Simulation summary

When the reaction Cl* + SiHCl3 → H* + SiCl4 on dimerized Si(100)-(2×1) surface saturated with one Cl atom per dimer atom (A = 1.18 nm² per cell) is calculated with r²SCAN+rVV10 (remark: this method missed its lab check on barriers), the E_a from the adsorbed state is 1.94 eV and the E_TS relative to the separated reactants is 1.68 eV. When the reaction O-Hf(OEt)3* + H2O → O-Hf(OH)(OEt)2* + EtOH (co-reactant's ligand exchange; following O-H* + Hf(OEt)4 → O-Hf(OEt)3* + EtOH; the grafted Hf is bonded to one O and one OH of the surface) on SiO2(101) surface (α-cristobalite) bearing 4.9 OH/nm² as single silanols (A = 1.63 nm² per surface cell) is calculated with ωB97M-V//r²SCAN+rVV10 (remark: r2SCAN+rVV10 missed its lab check on barriers), the activation barrier from the adsorbed state is 0.51 eV, the E_TS relative to separated reactants is -0.35 eV, the reverse barrier from the adsorbed products is 0.28 eV and the energetic span of the reaction path, desorption included (largest rise from any state to a later one) is 1.40 eV.